With r2SCAN, we obtain for tetragonal Ru2AlGe (space group P4/mmm) an absorption of a small sphere in water (400 to 700 nm) of 12 μm²/μm³ and an absorption of a small sphere in water (700 to 1350 nm) of 14 μm²/μm³.